Calculated properties

crystal, symmetry, case, method, result
AlYGe, Cmcm, "(010) slab, top layer Y, then Ge", DFT (r2SCAN), surface energy per unit area 1.36 J/m²
baddeleyite-type titanium(IV) oxide, -, vanadium substitutional on Ti, hybrid DFT (HSE06), trap level E_t − E_v (0/1+) 1.54 eV; trap depth E_c − E_t (0/1+) 2.30 eV; trap level E_t − E_v (1-/0) 2.36 eV; trap depth E_c − E_t (1-/0) 1.48 eV